First-principles data

Within r2SCAN, Hf2TiVO8 (#71) is found to have a computed bandgap of 0.62 eV.

Within MN15, LaAlS3 (R-3c) (+3% uniaxial strain along [1-100]) (remark: doubtful: the cells may differ in a second way, such as a distortion that only some of them made, so their differences needn't come from the stated change) is found to have a computed bandgap of 4.13 eV.

Within PBEsol, Mn4Pd3Ni (#139) is found to have a computed bandgap of 0.00 eV.

Within r2SCAN, La2IrO5 (#87) is found to have a computed bandgap of 0.00 eV.